Compound  Case  Theory  Remark  Orders of magnitude in uptake-rate ratio, TiN(100) over Si$_{3}$N$_{4}$, at 150 °C  Orders of magnitude in uptake-rate ratio, TiN(100) over Si$_{3}$N$_{4}$, at 250 °C  Orders of magnitude in uptake-rate ratio, TiN(100) over Si$_{3}$N$_{4}$, at 350 °C
TiN(100) (bare) vs. a-Si$_{3}$N$_{4}$ (NH$_{2}$: 4.3 nm⁻², NH: 4.3 nm⁻²)  initial uptake of bis(ethylcyclopentadienyl)ruthenium after the inhibitor hexamethyldisilazane (100 Pa; a full layer wherever it stays), p$_{precursor}$ = 10 Pa  transition-state theory on optB88-vdW//r²SCAN+rVV10 (no better than guessing on published processes)  r2SCAN+rVV10 missed its lab check on sticking probabilities; first steps on ideal surfaces, not a film's selectivity; one patch of a glass that a learned potential made; the slab has a lower form; this approach missed its lab check on selectivity; uptake on Si3N4 is rough; uptake on TiN(100) is rough  1.9  1.6  1.5